{"compound": "InBi2Se4", "space_group": "R-3m", "method": "PBEsol + spin-orbit coupling", "superconducting Tc (mu* = 0.10) [K]": 18, "superconducting Tc (mu* = 0.16) [K]": 15}
{"compound": "L10 AuAg", "method": "r2SCAN", "superconducting Tc (mu* = 0.10) [K]": 0.00, "superconducting Tc (mu* = 0.16) [K]": 0.00}
{"compound": "CoTe2", "space_group": "P-3m1", "method": "PBEsol + spin-orbit coupling", "superconducting Tc (mu* = 0.10) [K]": 1.1, "superconducting Tc (mu* = 0.16) [K]": 0.28}
{"compound": "Zr3C", "space_group": "R-3m", "method": "r2SCAN", "superconducting Tc (mu* = 0.10) [K]": 4.4, "superconducting Tc (mu* = 0.16) [K]": 2.3}
{"compound": "TaSiAs", "space_group": "P4/nmm", "method": "PBEsol + spin-orbit coupling", "superconducting Tc (mu* = 0.10) [K]": 0.00, "superconducting Tc (mu* = 0.16) [K]": 0.00}
{"compound": "Ga6Zr10C", "space_group": "P-31m", "method": "r2SCAN", "superconducting Tc (mu* = 0.10) [K]": 4.5, "superconducting Tc (mu* = 0.16) [K]": 2.2}
{"compound": "BaSrAl2Ge2", "space_group": "P-3m1", "method": "r2SCAN", "superconducting Tc (mu* = 0.10) [K]": 9.2, "superconducting Tc (mu* = 0.16) [K]": 7.0}
{"compound": "Ti4GaC3", "space_group": "P63/mmc", "method": "r2SCAN", "superconducting Tc (mu* = 0.10) [K]": 0.00, "superconducting Tc (mu* = 0.16) [K]": 0.00}
{"compound": "AgHf", "space_group": "P4/nmm", "method": "PBEsol + spin-orbit coupling", "superconducting Tc (mu* = 0.10) [K]": 0.00, "superconducting Tc (mu* = 0.16) [K]": 0.00}
{"compound": "PdNi2Sb6", "space_group": "P-31m", "method": "r2SCAN", "superconducting Tc (mu* = 0.10) [K]": 0.00, "superconducting Tc (mu* = 0.16) [K]": 0.00}
{"compound": "AlHf4C2S", "space_group": "P-6m2", "method": "PBEsol + spin-orbit coupling", "superconducting Tc (mu* = 0.10) [K]": 0.00, "superconducting Tc (mu* = 0.16) [K]": 0.00}
{"compound": "BaPdSi", "space_group": "P213", "method": "r2SCAN", "superconducting Tc (mu* = 0.10) [K]": 0.00, "superconducting Tc (mu* = 0.16) [K]": 0.00}